First-principles data

Within optB88-vdW//rev-vdW-DF2, the reaction NH3* → NH2* + H* on Ru(0001) precovered with 1.3 dmpd per nm² (1.59 nm² cell, dmpd: 2,4-dimethylpentadienyl) (remark: the same calculation in rev-vdW-DF2 missed its lab check on clean surfaces' barriers) is found to have an activation barrier from the adsorbed reactant of 1.16 eV and a reverse activation barrier from the separately adsorbed products of 1.39 eV.
Within optB88-vdW//rev-vdW-DF2, CF2O* → CF2* + O* on Mo(110) (remark: the same calculation in rev-vdW-DF2 missed its lab check) is found to have an activation barrier from the adsorbed reactant of 0.11 eV and an energy of the transition state relative to the gas-phase reactant of -1.37 eV.